Compound & Symmetry & Theory & Modulus of elasticity in shear [GPa] & Modulus of elasticity in tension [GPa] \\
\hline
UOsTe & F$\bar{4}$3m, #216 & r2SCAN+rVV10 & 41 & 113 \\
Ca3Mg6Sn2Si3 & P63/m & r2SCAN & 41 & 97 \\
BaCu$_{3}$S$_{3}$ & Pm$\bar{3}$n, #223 & r2SCAN & 11 & 31 \\
Zr$_{2}$S$_{3}$ & R$\bar{3}$m, #166 & r2SCAN+rVV10 & 28 & 71 \\